First-principles data

Within MS2, Nb2CAs MAX phase is found to have an isotropic modulus of rigidity of 130 GPa, a Young's modulus (isotropic average) of 326 GPa, an isotropic Poisson's ratio of 0.252, an elastic modulus C11 of 350 GPa, an elastic modulus C12 of 116 GPa and an elastic modulus C13 of 170 GPa.